(100) ScRuNiSi₂ surface (space group No. 119), 7.7 Å thick film / DFT (r2SCAN) / DOS within ~0.2 eV of E_F: 0.538 states/eV per atom
(112̄0) RuCo₂Ni surface (space group No. 187), 7.7 Å thick film / DFT (r2SCAN) / DOS within ~0.2 eV of E_F: 0.973 states/eV per atom / spin polarization near the Fermi level: -35.72 % / highest spin moment of any atom: 2.149 Bohr magnetons